First-principles data

When a V atom (in Cl2OV; bonded to O and 2 Cl, and to N of the surface) of the adsorbed product of the step N-H* + VOCl3 → N-VOCl2* + HCl on β-Si3N4(0001) with 6.0 NH2 and 6.0 NH per nm² (coverage 0.67 per nm²) is calculated with r2SCAN ΔSCF on r2SCAN+rVV10 geometries (remark: its lab check passed, but had no case like this; its calibration, in a metal, may not carry over; the product may have lower forms; less sure, as electrons probably drifted into a level that the hole pulls down; less sure for a transition metal in a compound), the binding energy E_b of the vanadium 2p3/2 level with respect to the vacuum level of the surface without adsorbates (calibrated to one measured line) is 520.26 eV.